Simulation summary

tetragonal Ba3TiS5 (space group #140) was studied in DFT-PBE, where its calculated direct gap Eg^dir equals 1.47 eV.

Li10Fe9O19 (space group P-1) was studied in r2SCAN+U, where its largest site-resolved magnetic moment equals 3.98 Bohr magnetons, its net magnetization equals 0.14 T and its E(lowest non-FM order) − E(FM) equals -71 meV per magnetic atom.

Within r2SCAN+rVV10, orthorhombic Cd3AsAt3 (space group #38) is found to have a calculated direct gap Eg^dir of 0.89 eV.

hexagonal Mn2Ni12P7 (space group #174) was studied in DFT-r2SCAN (remark: the magnetic order is undecided), where its largest site-resolved magnetic moment equals 4.05 Bohr magnetons, its net magnetization equals 0.31 T and its modulus of the electron spin polarization P(EF) equals 22 %.

triclinic Na7LiGe2O8 (space group #1) was studied in the RPA on the volume (on PBEsol's orbitals), where its RPA equilibrium volume equals 12.96 A^3/atom.

tetragonal RbCuF3 (space group #140) was studied in DFT-r2SCAN, where its largest site-resolved magnetic moment equals 0.72 Bohr magnetons, its net magnetization equals 0.00 T and its E(lowest non-FM order) − E(FM) equals -58.7 meV per magnetic atom.

B2 RhIn was studied in DFT-PBE, where its total magnetic moment per atom equals 0.00 μB/atom.

CuNiF6 (space group P-1) was studied in DFT-HSE06, where its largest site-resolved magnetic moment equals 1.28 Bohr magnetons and its net magnetization equals 0.13 T.

Within harmonic phonons (r2SCAN+rVV10, with PBEsol's Born charges), monoclinic RbRuOF4 (space group #12) is found to have a r2SCAN-calculated lowest optical vibrational frequency at Γ (minus sign for imaginary modes) of 86 cm^-1, a highest Γ-point phonon frequency without LO-TO splitting (r2SCAN) of 608 cm^-1, a lowest r2SCAN phonon frequency at zone-boundary points q = G/2 (negative if imaginary) of 44 cm^-1 and a highest phonon frequency calculated with r2SCAN of 921 cm^-1.

Tl2ZnBr4 (space group Fd-3m) was studied in r2SCAN+rVV10, where its formation enthalpy equals -0.93 eV atom⁻¹.

Within r2SCAN+rVV10, ScU3Sb2Te3 (space group P63/mcm) is found to have an average volume per atom of 27.2 A^3/atom.

When SiO2 (phase not stated) is measured, the band gap is 9.0 eV (300 K). Within DFT-PBE, β-tridymite SiO2 (space group P63/mmc) is found to have a calculated VBM–CBM gap of 5.37 eV.